1. (SF3)(BF4) (space group Pnma, No. 62), element: S: the Bethe-Salpeter equation for an X-ray absorption spectrum (on r2SCAN's bands) X-ray absorption cross section at the first maximum of the sulfur K edge from the Bethe–Salpeter equation 1.42 Mb
2. SiS2F12 (space group Pnnm, No. 58): the Bethe-Salpeter equation for an X-ray absorption spectrum (on r2SCAN's bands) X-ray absorption cross section at the first maximum of the sulfur K edge from the Bethe–Salpeter equation 1.49 Mb
3. SOF2 (space group Pmn21, No. 31): the Bethe-Salpeter equation for an X-ray absorption spectrum (on r2SCAN's bands) X-ray absorption cross section at the first maximum of the sulfur K edge from the Bethe–Salpeter equation 0.75 Mb
4. zinc-blende ZnS (space group F-43m): the Bethe-Salpeter equation for an X-ray absorption spectrum (on r2SCAN's bands) X-ray absorption cross section at the first maximum of the sulfur K edge from the Bethe–Salpeter equation 0.31 Mb
5. SF4 (space group Fdd2, No. 43): the Bethe-Salpeter equation for an X-ray absorption spectrum (on r2SCAN's bands) X-ray absorption cross section at the first maximum of the sulfur K edge from the Bethe–Salpeter equation 0.69 Mb